Calculated properties

pristine m-HfO$_{2}$(001), ordered monolayer of the phosphonic acid C11H25O3P (R-PO(OH)2 → RPO3H* + H*, R = undecyl, H* on a surface anion), 1-molecule cell, 3.79 molecules/nm² by BEEF-vdW on rev-vdW-DF2 geometries (remark: this kind of calculation missed its lab check; such changes were mostly too negative; includes a rearrangement of the surface) => change in work function after coating, taken as the vacuum-level step with band bending neglected -1.43 eV
pristine (111) facet of Cu, ordered monolayer of the carboxylic acid C12H22O2 (R-COOH → RCOO* + ½ H2, R = undec-10-enyl), 1-molecule cell, 4.55 molecules/nm² by rev-vdW-DF2 (remark: this kind of calculation missed its lab check; such changes were mostly too negative) => work function difference (coated minus uncoated) -0.72 eV
pristine (0001) facet of Ru, ordered monolayer of the thiol C7H8S (R-SH → RS* + ½ H2, R = benzyl), 1-molecule cell, 3.17 molecules/nm² by r2SCAN+rVV10 on rev-vdW-DF2 geometries (remark: this kind of calculation missed its lab check; such changes were mostly too negative) => work function difference (coated minus uncoated) -1.81 eV
bare monoclinic WO3(001), ordered monolayer of the amine C6H7N (R-NH2 → RNH2*, R = phenyl), 3.69 molecules per nm², 2 per cell by r2SCAN+rVV10 on rev-vdW-DF2 geometries (remark: this kind of calculation missed its lab check; such changes were mostly too negative) => change in work function after coating, taken as the vacuum-level step with band bending neglected -1.69 eV
pristine α-Al$_{2}$O$_{3}$(0001), ordered monolayer of the carboxylic acid C13H10O2 (R-COOH → RCOO* + H*, R = biphenyl-4-yl, H* on a surface anion), 1-molecule cell, 2.56 molecules/nm² by optB88-vdW on rev-vdW-DF2 geometries (remark: this kind of calculation missed its lab check; such changes were mostly too negative) => change in work function after coating, taken as the vacuum-level step with band bending neglected -1.44 eV
pristine (101) face of TiO$_{2}$ in the anatase structure, ordered monolayer of the thiol C8H18S (R-SH → RS* + H*, R = octyl, H* on a surface anion), 2-molecule cell, 5.17 molecules/nm² by optB88-vdW on rev-vdW-DF2 geometries (remark: this kind of calculation missed its lab check; such changes were mostly too negative; protons moved, so the layer isn't quite the equation's product) => change in work function after coating, taken as the vacuum-level step with band bending neglected -1.34 eV
α-cristobalite SiO$_{2}$(101) slab with a single-silanol surface coverage of 4.9 per nm², ordered monolayer of the aminosilane C11H19NSi (O-H* + R-SiMe2(NMe2) → O-SiMe2R* + HNMe2, R = benzyl), 2-molecule cell, 2.45 molecules/nm² by r2SCAN+rVV10 on rev-vdW-DF2 geometries (remark: this kind of calculation missed its lab check; such changes were mostly too negative) => change in work function after coating, taken as the vacuum-level step with band bending neglected -0.63 eV
pristine (0001) facet of Co, ordered monolayer of the phosphonic acid C11H25O4P (R-PO(OH)2 → RPO3H* + ½ H2, R = 11-hydroxyundecyl), 1-molecule cell, 3.81 molecules/nm² by BEEF-vdW on rev-vdW-DF2 geometries (remark: this kind of calculation missed its lab check; such changes were mostly too negative) => work function difference (coated minus uncoated) -1.53 eV
pristine m-ZrO$_{2}$($\bar{1}$11), ordered monolayer of the thiol C11H24S (R-SH → RS* + H*, R = undecyl, H* on a surface anion), 2-molecule cell, 4.51 molecules/nm² by r2SCAN+rVV10 on rev-vdW-DF2 geometries (remark: this kind of calculation missed its lab check; such changes were mostly too negative; protons moved, so the layer isn't quite the equation's product) => change in work function after coating, taken as the vacuum-level step with band bending neglected -0.61 eV
pristine (111) facet of Rh, ordered monolayer of the thiol C8H18S (R-SH → RS* + ½ H2, R = octyl), 2-molecule cell, 4.6 molecules/nm² by rev-vdW-DF2 (remark: this kind of calculation missed its lab check; such changes were mostly too negative) => work function difference (coated minus uncoated) -1.73 eV
pristine (111) facet of Au, ordered monolayer of the thiol C7H8S (R-SH → RS* + ½ H2, R = benzyl), 2-molecule cell, 4.58 molecules/nm² by optB88-vdW on rev-vdW-DF2 geometries (remark: this kind of calculation missed its lab check; without the metal adatoms that real thiolates bind; such changes were mostly too negative; noisy by about 0.05 eV; without the herringbone reconstruction) => work function difference (coated minus uncoated) -1.43 eV
bare Mo(110), ordered monolayer of the phosphonic acid C4H11O3P (R-PO(OH)2 → RPO3* + H2, R = butyl), 4.09 molecules per nm², 2 per cell by r2SCAN+rVV10 on rev-vdW-DF2 geometries (remark: this kind of calculation missed its lab check; such changes were mostly too negative) => work function difference (coated minus uncoated) -1.42 eV